DFT results

Formula & System & Theory & Remark & Result \\
\hline
aminated monoclinic HfO2(001), with 3.8 bridging NH2 and 3.8 bridging OH per nm² & reaction N-H* + Ru(EtCp)2 → N-Ru(EtCp)* + EtCpH (Ru(EtCp)2 = bis(ethylcyclopentadienyl)ruthenium), 1.06 nm² cell & r2SCAN+rVV10 & not checked against measurements; the slab has a lower form & reaction energy (from the separated reactants to the adsorbed products) 0.93 eV; reaction energy (from the separated reactants to the separated products) 1.72 eV; desorption energy of the gaseous product 0.79 eV \\
dehydrated amorphous SiO$_{2}$ with 1.4 free OH groups per nm² and strained, exposed Si atoms & reaction O-H* + Ru(tmm)(CO)3 → O-Ru(CO)3(tmm·H)* (Ru(tmm)(CO)3 = tricarbonyl(trimethylenemethane)ruthenium) at a full inhibitor layer of butanethiol (bound by BuSH → C4H9S* + H*; 0.7 per nm²), surface cell area 1.45 nm² & ωB97M-V//r2SCAN+rVV10 & not checked against measurements; one patch of a glass that a learned potential made; the slab has a lower form & reaction energy (from the separated reactants to the adsorbed products) -0.97 eV \\
Cu(100), with half a layer of Cl in fourfold hollows (c(2×2)) & reaction HfCl4 → HfCl4 (which only trades Cl with the surface, and is left with no bond to it), 1.01 nm² cell & r2SCAN+rVV10 & not checked against measurements; a product has no bond to the surface, and might desorb & reaction energy (from the separated reactants to the adsorbed products) -0.45 eV \\
amorphous MoO$_{3}$ with an OH density of 4.1 nm⁻², as a model of native Mo oxide & reaction Ru(tmm)(CO)3 → Ru(tmm)(CO)2* + CO (Ru(tmm)(CO)3 = tricarbonyl(trimethylenemethane)ruthenium) at a full inhibitor layer of butylphosphonic acid (bound by BuPO3H2 + OH* → PC4H10O3* + H2O; 3.4 per nm²), less one molecule per cell,, surface cell area 1.46 nm² & r2SCAN+rVV10 & not checked against measurements; a structure isn't fully relaxed; one patch of a glass that a learned potential made; the reference layer relaxed to a lower form & reaction energy (from the separated reactants to the separated products) 1.58 eV \\
Ru (0001), bare & reaction TiBr4 → TiBr3* + Br* at a full inhibitor layer of aniline (bound by aniline → C6H6N* + ½ H2; 1.9 per nm²), surface cell area 1.57 nm² & optB88-vdW//r2SCAN+rVV10 & not checked against measurements & reaction energy (from the separated reactants to the adsorbed products) -3.43 eV \\
NH-covered TiN(111) with one group on every site that the next nitrogen layer would occupy & reaction N-H* + HfCp(NMe2)3 → N-Hf(C5H5)(NMe2)2* + HNMe2 (HfCp(NMe2)3 = (cyclopentadienyl)tris(dimethylamido)hafnium), surface cell area 0.93 nm² & r2SCAN+rVV10 & not checked against measurements; the gaseous product is hardly bound there & reaction energy (from the separated reactants to the adsorbed products) 0.46 eV \\
non-crystalline RuO$_{2}$ skin on Ru(0001) carrying 3.8 OH groups per nm² (native oxide of ruthenium, modelled) & reaction Hf(NEtMe)4 → C12H31HfN4* + H* (by C-H scission; Hf(NEtMe)4 = tetrakis(ethylmethylamido)hafnium), surface cell area 1.57 nm² & optB88-vdW//r2SCAN+rVV10 & not checked against measurements; its electronic state is in doubt; one patch of a glass that a learned potential made & reaction energy (from the separated reactants to the adsorbed products) -2.67 eV \\
bare W(110) & reaction ZrCp(NMe2)3 → C11H22N3Zr* + H* (by C-H scission; ZrCp(NMe2)3 = (cyclopentadienyl)tris(dimethylamido)zirconium) at a full inhibitor layer of (dimethylamino)trimethylsilane (bound by SiMe3(NMe2) → SiC5H14N* + ½ H2; 2.0 per nm²), 1.48 nm² cell & r2SCAN+rVV10 & not checked against measurements; a product has no bond to the surface, and might desorb & reaction energy (from the separated reactants to the adsorbed products) 0.12 eV \\
Ge(100) (2×1) reconstructed surface with every dimer atom capped by one H & reaction Ge-H* + Hf(NMe2)4 → Ge-NMe2* + HfH(NMe2)3 (Hf(NMe2)4 = tetrakis(dimethylamido)hafnium), surface cell area 1.28 nm² & ωB97M-V//r2SCAN+rVV10 & not checked against measurements & reaction energy (from the separated reactants to the adsorbed products) -0.07 eV; reaction energy (from the separated reactants to the separated products) 0.75 eV; desorption energy of the gaseous product 0.82 eV \\
NH$_{2}$/H-terminated Si(100)-(2×1) (one of each per dimer, all NH$_{2}$ on the same side of the dimer row) & reaction Si-H* + RuCp2 → Si-Ru(C5H5)* + CpH (RuCp2 = bis(cyclopentadienyl)ruthenium), surface cell area 1.18 nm² & r2SCAN+rVV10 & not checked against measurements & reaction energy (from the separated reactants to the adsorbed products) 1.39 eV; reaction energy (from the separated reactants to the separated products) 1.80 eV; reaction energy (from the separated reactants to the separated products, with the surface annealed) 1.68 eV; desorption energy of the gaseous product 0.41 eV \\
β-Si3N4(0001) with 6.0 OH and 6.0 NH per nm², carrying the product of O-H* + RuCp2 → O-Ru(C5H5)* + CpH & reaction Ru(C5H5)* + H2 → RuH(C5H5)* + H* (with that H on an atom that held the fragment), surface cell area 1.50 nm² & ωB97M-V//r2SCAN+rVV10 & not checked against measurements; the slab has a lower form & reaction energy (from the separated reactants to the adsorbed products, with the surface annealed) -0.27 eV \\
molybdenum (110) surface with an ordered (2×1) oxygen adlayer in three-fold hollows at half-monolayer coverage & reaction MoO2Cl2 → MoO2Cl* + Cl* at a full inhibitor layer of (dimethylamino)trimethylsilane (bound by SiMe3(NMe2) → SiC3H9* + C2H6N*; 1.1 per nm²), less one molecule per cell,, surface cell area 1.82 nm² & r2SCAN+rVV10 & not checked against measurements & reaction energy (from the separated reactants to the adsorbed products) -2.56 eV \\
Co (0001), bare & reaction [C4H10O3P]* + HfCl4 → Cl* + [C4H10O3P]HfCl3* at a full inhibitor layer of butylphosphonic acid (bound by BuPO3H2 → PC4H10O3* + ½ H2; 5.4 per nm²), less one molecule per cell,, surface cell area 1.47 nm² & rev-vdW-DF2//r2SCAN+rVV10 & not checked against measurements & reaction energy (from the separated reactants to the adsorbed products) -0.91 eV \\
amorphous WO3 with 4.1 OH per nm² (a model of tungsten's native oxide), carrying the product of Mo(C6H6)2 → Mo(C6H6)* + C6H6 & reaction Mo(C6H6)* + H2 → Mo(H2)* + C6H6, surface cell area 1.46 nm² & HSE06-D3(BJ)//r2SCAN+rVV10 & not checked against measurements; one patch of a glass that a learned potential made; the precursor's own reaction is doubtful; the reference surface relaxed to a lower form & reaction energy (from the separated reactants to the separated products) 1.19 eV \\
uncovered cubic TaN(100) in a distorted form & reaction Ru(C6H6)(chd) → C12H13Ru* + H* (by C-H scission, on the surface's metal atoms; Ru(C6H6)(chd) = (benzene)(1,3-cyclohexadiene)ruthenium), surface cell area 1.54 nm² & r2SCAN+rVV10 & not checked against measurements; a structure isn't fully relaxed; the ideal slab's distortion is peculiar to this cell & reaction energy (from the separated reactants to the adsorbed products) -2.20 eV \\
m-ZrO$_{2}$($\bar{1}$11) hydroxylated with 4.5 bridging OH nm⁻² & reaction O-H* + Zr(NMe2)4 → O-Zr(NMe2)3* + HNMe2 (Zr(NMe2)4 = tetrakis(dimethylamido)zirconium) at a full inhibitor layer of butanethiol (bound by BuSH + OH* → C4H9S* + H2O; 3.0 per nm²), less one molecule per cell,, surface cell area 1.33 nm² & ωB97M-V//r2SCAN+rVV10 & not checked against measurements; other bonds change too & reaction energy (from the separated reactants to the adsorbed products) -1.79 eV; reaction energy (from the separated reactants to the separated products) -0.90 eV \\